DFT results

| Formula | Symmetry | Theory | Energy above hull [meV/atom] | Cohesive energy [eV/atom] | Density [g/cm³] | Formation energy with spin-orbit coupling [eV/atom] |
|---|---|---|---|---|---|---|
| Cs$_2$LiScSb$_2$ | Ibam, No. 72 | r2SCAN+rVV10 | 0.0 | 3.04 | 4.26 | -0.873 |